First-principles data

hybrid DFT (HSE06) run on O vacancy in the vicinity of the a-InGaZn4O7/a-HfO2 interface, 4.0 Å deep in the a-InGaZn4O7 layer measured from interface 2, bonded to 1 Ga and 2 Zn (remark: one site in one model; shallow levels aren't counted; includes a wider rearrangement of the stack; a lower structure may be missing) finished: thermodynamically stable charge state for all Fermi levels in the gap of amorphous InGaZn4O7 = 2 e